First-principles data

According to r2SCAN+D3(BJ), MgCdZnO$_{3}$ (Cm, No. 8) has a mean electron mass of 0.23 electron masses.
At the TASK level, Ga$_{2}$Al$_{3}$P$_{3}$As$_{2}$ (R3m, No. 160) shows a mean electron mass of 0.37 electron masses.